DFT results

[scalar-relativistic CCSD(T)] isolated S⁰–Rh⁰ atom pair, lowest unrestricted SCF solution located (remark: unlike r2SCAN's): net number of unpaired electrons at 0.9 Å = 1, net number of unpaired electrons at 1.4 Å = 1, net number of unpaired electrons at 1.5 Å = 1